First-principles data

Within r2SCAN, Pd7Te [#225] is found to have a reflectance (450 nm) of 57 %, a reflectance (550 nm) of 66 %, a reflectance (633 nm) of 66 % and a reflectance (650 nm) of 66 %.
C11H11AgN2O3S [P-1] was studied in r2SCAN+rVV10, where its elastic constant (C11) equals 81.2 GPa, its elastic constant (C12) equals 10.6 GPa, its elastic constant (C13) equals 12.6 GPa, its elastic constant (C22) equals 18.9 GPa, its elastic constant (C23) equals 16.0 GPa and its elastic constant (C33) equals 19.0 GPa.